First-principles data

Compound  Space group  Theory  Result
ordered Hf$_{0.75}$Ti$_{0.25}$RhSi  Pm  DFT-PBEsol  volume 15.1 Å³ per atom
ScInPo$_2$  P-3m1  WC  formation energy -0.61 eV per atom
Co$_3$Ga$_2$  P4/mmm  MACE-MPA-0 (machine-learned potential)  incompressibility 182 GPa
UIr2  Fd-3m  HSE03  D(E) averaged from about 0.2 eV below to about 0.2 eV above E$_F$ 0.884 states/eV per atom; spin polarisation in the vicinity of the Fermi level 1.45 %; maximum atom-resolved spin moment 1.831 μ_B